| crystal | symmetry | case | theory | remark | result |
|---|---|---|---|---|---|
| Nd:HfO2 in the antipolar Pbca phase, 6.25 cation% Nd, with compensating V_O on 1.56% of O sites | - | clamped to the polar phase's (001) plane at -2% biaxial strain, in its own lowest orientation, one quasi-random Hf30Nd2O63 cell | LDA | not checked against measurements | shortest pseudocubic lattice parameter 4.900 Å; intermediate pseudocubic lattice constant 5.102 Å; longest pseudocubic lattice parameter 5.210 Å |
| a single Mg adatom at a B step (with a triangular microfacet) of Ag(111) | - | - | transition-state theory on RPBE with r²SCAN+rVV10's prefactor | the same calculation in r2SCAN+rVV10 missed its lab check on barriers; only a scale, as the barrier is under 3 kT | single-path rate of terrace migration by hopping at 25 °C 6.9e+11 s⁻¹; single-path rate of terrace migration by hopping at 100 °C 8.6e+11 s⁻¹; single-path rate of terrace migration by hopping at 250 °C 1.1e+12 s⁻¹; single-path rate of terrace migration by hopping at 400 °C 1.3e+12 s⁻¹ |
| oxygen vacancy close to the interface between amorphous SiO2 and (-201) β-Ga2O3 | - | 1.2 Å into the β-Ga2O3 from interface 2, total charge +1, reaction: H in the O vacancy → the vacancy + H on a nearby anion | HSE06 | one path at one site in one model; not checked against measurements | forward barrier height 2.09 eV; back-reaction barrier, E_b,rev 0.58 eV; reaction energy, ΔE 1.51 eV |
| vapor-phase conversion of IrCl(CO)2 and N2O to IrOCl(CO)2 and N2 via oxygen transfer | - | - | PBE0-D3(BJ)//ωB97X-D3(BJ) | the same calculation in ωB97M-V missed its lab check on transition metals' reaction enthalpies; a ground state's spin is unsure; strong spin-orbit coupling is left out | H(products) − H(reactants) at 298 K -38.0 kJ mol⁻¹ |
| the gas-phase ligand exchange HfI4 + BCl3 → HfClI3 + BCl2I | - | - | PW6B95-D3(BJ)//ωB97X-D3(BJ) | not checked against measurements | enthalpy of the singlet transition state for step 1 of 2 relative to the separated reactants at 298 K 10.1 kJ mol⁻¹ |
| reactant complex of the gas-phase ligand exchange Ni(acac)2 + SiH(CH3)3 → NiH(acac) + Si(CH3)3(OC(CH3)(CHC(CH3)(O))) | - | triplet; acac: acetylacetonate | PW6B95-D3(BJ)//ωB97X-D3(BJ) | not checked against measurements; a ground state's spin is unsure | enthalpy minus the summed enthalpies of the isolated reactants, all at 298 K -27.4 kJ mol⁻¹ |
| amorphous In-Ga-Zn oxide (In:Ga:Zn = 5:1:6) | - | In atom (neighbours O at 2.08, 2.13, 2.15, 2.25, 2.25 and 2.35 Å; nearest metal Zn at 2.99 Å), defect-free, quenched sample 7 | r2SCAN | not checked against measurements; a learned potential made the glass | In 1s binding energy shift without final-state effects, relative to the In average in the defect-free film -0.05 eV |
| AgCl(100) slab | - | reaction Ag* + Cl* + HI(g) → AgI* + HCl(g) at a top Ag atom (originally bonded to 4 Cl), 1.81 nm² cell | r²SCAN+rVV10 | not checked against measurements; the whole slab distorted, so it may not be the real surface | reaction energy of the ligand's uptake -0.69 eV |
| monoclinic HfO2 | P21/c | Ca on Hf's site next to Ta on Hf's site, charge -1 | r2SCAN | - | net Bader charge of one oxygen atom located 1.3 Å from the centre of the defect -1.24 e; net Bader charge of one oxygen atom located 1.4 Å from the centre of the defect -1.22 e; net Bader charge of one oxygen atom located 2.4 Å from the centre of the defect -1.26 e; net Bader charge of one oxygen atom located 2.6 Å from the centre of the defect -1.28 e; net Bader charge of one oxygen atom located 2.7 Å from the centre of the defect -1.35 e; net Bader charge of one oxygen atom located 2.8 Å from the centre of the defect -1.33 e |
| polar orthorhombic (Pca21) HfO2 with Al on 6.25% of the cation sites and Nb on 6.25% of the cation sites | - | (001) film at -2% biaxial strain, one quasi-random Hf28Al2Nb2O64 cell, lowest unconstrained path found for polarization reversal in 32 formula units | r²SCAN+rVV10 | not checked against measurements; the path passes a structure below both polar states | ferroelectric switching barrier 31.0 meV per formula unit |
| amorphous indium gallium oxide with an atomic In:Ga ratio of 1:2 | - | Ga atom (bonded to 4 O; 3.88 Å from the defect) (the higher in shift of 2 such) at an O vacancy holding two H (charge +2; as one H on metal and a hydroxyl; the missing O was bonded to 3 Ga; nearest metals Ga at 2.0 Å, Ga at 2.1 Å, Ga at 2.3 Å, Ga at 2.8 Å and Ga at 3.1 Å) | r2SCAN | not checked against measurements; a learned potential made the glass; without the cell's charged background, about 0.2 eV higher per unit of positive charge; with the core hole its sign may differ | Ga 1s binding energy shift without final-state effects, relative to the Ga average in the defect-free film 0.33 eV; initial-state Ga 1s core-level shift (CLS) from the same atom's binding energy in the pristine structure 0.02 eV |
| product complex of the gas-phase abstraction Ir(acac)3 + OH → Ir(CH3C(O)CHC(CH2)O)(acac)2 + H2O | - | doublet; acac: acetylacetonate | ωB97X-D3(BJ) | - | molar entropy at 298 K and 1 bar referenced to the isolated reactants -114.6 J/(mol K); Hirshfeld charge of the first reactant fragment 0.24 e; α minus β electron population on the first reactant's atoms 1.00 |